Formula, Symmetry, Method, Result
Nb₂VCu₂, "Fmmm, #69", DFT (LDA), density of states within about 0.4 eV of the Fermi level 0.683 states/eV per atom
Cs₃Au₃P₂, "R3̄m, #166", hybrid DFT (HSE06), theoretical band gap 1.82 eV